When Li5RhIr4 [P-6m2] is calculated with r2SCAN+rVV10, the density ρ is 11.48 g/cm³, the decomposition energy (negative if stable) is 34 meV per atom, the atomisation energy per atom is 4.62 eV/atom and the total density of states (TDOS) at E_F is 0.55 per eV per atom.

We ran r2SCAN meta-GGA on the (221) surface of La3AlPo6 [Cmc21] and found that its E_surf is 0.35 J m⁻².

We ran r2SCAN, with independent particles on ReRuOsB6 [Ama2] and found that its k_film(248 nm) is 2.30 and its index of refraction of the film at 248 nm is 3.06.

When Y2WN4 [Pnma, orthorhombic] (temperature: 300) is calculated with Boltzmann equation in PET-MAD, on a structure that the potential relaxed and DFT didn't, the mean lattice thermal conductivity κ_L at 300 K (BTE, machine learning potential) is 9.52 W/mK, the highest principal lattice thermal conductivity at 300 K from the Peierls–Boltzmann equation with a machine-learned force field is 11.02 W/mK, the min. principal κ_L (300 K, BTE, MLIP) is 6.66 W/mK, the κ_L anisotropy (max/min) at 300 K from the phonon BTE with an ML potential is 1.66, the mean phonon thermal conductivity κ_ph at 300 K for isotopically pure material (Boltzmann transport, machine-learned force field) is 9.55 W/mK and the mean frequency-normalised phonon linewidth at 300 K from MLIP-based Boltzmann transport is 1.46 %.